Simulation summary

HSE06 run on H_i defect in amorphous In-Ga-Zn oxide, cation ratio In:Ga:Zn = 3:1:1, EF = E_CBM, μ = ½E(H2) (remark: a learned potential made the glass; not checked against measurements; some of its traps are shallow in r2SCAN, and may ionise in a larger cell) finished: SD of E_form over sites (charge state -1) = 0.34 eV
r2SCAN run on H_i defect in amorphous In-Ga-Zn oxide, cation ratio In:Ga:Zn = 2:1:2, EF = E_CBM, μ = ½E(H2) (remark: a learned potential made the glass; not checked against measurements) finished: SD of E_form over sites (charge state +1) = 0.21 eV, formation energy standard deviation across sites (charge -1, -1 state restricted to the hydride) = 0.28 eV
r2SCAN run on V_O defect in amorphous In-Ga-Zn oxide, In/Ga/Zn = 4/2/3, EF = E_CBM, μ = ½E(O2) (remark: a learned potential made the glass; not checked against measurements) finished: SD of E_form over sites (charge state +2) = 0.67 eV
HSE06 run on Cl on O's site in amorphous In-Ga-Zn oxide (In:Ga:Zn = 10:1:1), Fermi level at the conduction band minimum, against ½Cl2 and ½O2 (remark: a learned potential made the glass; not checked against measurements; some sites trap no further electrons) finished: SD of E_form over sites (charge state +1) = 0.64 eV
DD-PBE0 run on N_O defect in melt-quenched amorphous InGaZnO4 (quench rate: 3 K/ps), n-type limit (EF at the CBM), references ½N2 and ½O2 (remark: a learned potential made the glass; not checked against measurements, and a related check on crystals missed; a single hole may be bound too weakly) finished: SD of E_form over sites (charge state 0) = 0.21 eV
HSE06 (relaxed in HSE06) run on Cl interstitial in an amorphous In-Zn mixed oxide (In:Zn = 2:1 by moles of metal), EF = E_CBM, μ = ½E(Cl2) (remark: a learned potential made the glass; not checked against measurements) finished: SD of E_form over sites (charge state -1) = 0.35 eV
HISS run on N_O in amorphous In-Ga-Zn-O (In:Ga:Zn = 1:4:1), n-type limit (EF at the CBM), references ½N2 and ½O2 (remark: a learned potential made the glass; not checked against measurements, and a related check on crystals missed; a single hole may be bound too weakly) finished: SD of E_form over sites (charge state 0) = 0.26 eV
HISS run on F_i defect in amorphous In-Ga-Zn oxide, cation ratio In:Ga:Zn = 2:1:1, EF = E_CBM, μ = ½E(F2) (remark: a learned potential made the glass; not checked against measurements) finished: SD of E_form over sites (charge state -1) = 0.25 eV
r2SCAN run on O-site F in amorphous In-Ga mixed oxide ([In]:[Ga] = 2:1), n-type limit (EF at the CBM), references ½F2 and ½O2 (remark: a learned potential made the glass; not checked against measurements; some of its traps are shallow in r2SCAN, and may ionise in a larger cell) finished: SD of E_form over sites (charge state -1) = 0.52 eV
HSE06 (relaxed in HSE06) run on F on O's site in amorphous In-Ga-Zn oxide (In:Ga:Zn = 1:1:2), Fermi level at the conduction band minimum, against ½F2 and ½O2 (remark: a learned potential made the glass; not checked against measurements; some of its traps are shallow in r2SCAN, and may ionise in a larger cell) finished: SD of E_form over sites (charge state -1) = 0.69 eV
HISS run on H_O (one H on an O site) in amorphous In-Ga-Zn oxide with In:Ga:Zn = 4:1:1, n-type limit (EF at the CBM), references ½O2 and ½H2 (remark: a learned potential made the glass; not checked against measurements) finished: SD of E_form over sites (charge state +1) = 0.36 eV
HSE06 run on V_O filled by two H in amorphous Ga2O3, n-type limit (EF at the CBM), references ½O2 and ½H2 (remark: a learned potential made the glass; not checked against measurements) finished: SD of E_form over sites (charge state +2) = 0.25 eV, SD of E_form over sites (charge state 0) = 0.27 eV
HSE06 (relaxed in HSE06) run on missing oxygen atom in amorphous Ga-Zn oxide with an Ga-to-Zn atomic ratio of 1:1, EF = E_CBM, μ = ½E(O2) (remark: a learned potential made the glass; not checked against measurements) finished: SD of E_form over sites (charge state +2) = 0.90 eV, SD of E_form over sites (charge state 0) = 0.35 eV
HSE06 run on F_O in amorphous In-Ga-Zn-O (In:Ga:Zn = 1:2:1), n-type limit (EF at the CBM), references ½F2 and ½O2 (remark: a learned potential made the glass; not checked against measurements; some of its traps are shallow in r2SCAN, and may ionise in a larger cell) finished: SD of E_form over sites (charge state -1) = 0.35 eV
DD-PBE0 run on N on O's site in amorphous In-Ga-Zn oxide (In:Ga:Zn = 1:3:2), Fermi level at the conduction band minimum, against ½N2 and ½O2 (remark: a learned potential made the glass; not checked against measurements, and a related check on crystals missed) finished: SD of E_form over sites (charge state +1) = 0.37 eV, SD of E_form over sites (charge state -1) = 0.29 eV
HSE06 (relaxed in HSE06) run on F_i defect in amorphous In-Ga-Zn oxide, cation ratio In:Ga:Zn = 2:3:1, EF = E_CBM, μ = ½E(F2) (remark: a learned potential made the glass; not checked against measurements) finished: SD of E_form over sites (charge state -1) = 0.31 eV